{"formula": "SSbScTe2", "sg": "R3m", "case": "two-dimensional crystal, 3-layer", "xc": "DFT (LDA)", "electronic density of states at the Fermi level N(EF) [states/eV per atom]": 0.225}
{"formula": "AgCuLi4Sb2 (11-20)", "sg": "R3m", "case": "11.5 Å slab", "xc": "r²SCAN+D4", "specific surface energy [J/m²]": 0.64}
{"formula": "Rb2PtCl4 (rubidium tetrachloroplatinate(II))", "sg": "P4/mmm", "case": "Bi(Pt) defect, sublattice concentration 1/4", "xc": "DFT-r2SCAN", "substitutional energy [eV]": -0.55}
{"formula": "N2SrV", "sg": "P21/c", "xc": "DFT-HSE06", "theoretical band gap [eV]": 1.29}